## Y₃CBi (100) [P4/mbm, no. 127], film 6.9 angstroms in thickness
PBEsol results
average DOS within approximately ±0.2 eV of the Fermi level: 0.866 states/eV per atom

## CoNiTe₄ (010) [C2/m, no. 12], film 3.8 angstroms in thickness
PBEsol results
average DOS within approximately ±0.2 eV of the Fermi level: 0.803 states/eV per atom

## YTiGe (100) [I4/mmm, no. 139], film 6.0 angstroms in thickness
r2SCAN results
average DOS within approximately ±0.2 eV of the Fermi level: 0.576 states/eV per atom
spin polarisation near the Fermi level: 0.75 %
largest atomic spin magnetic moment: 1.593 Bohr magnetons

## TaIrAl [P-62m], (10-10) surface, 12.8 Å film
PBEsol results
average DOS within approximately ±0.2 eV of the Fermi level: 0.669 states/eV per atom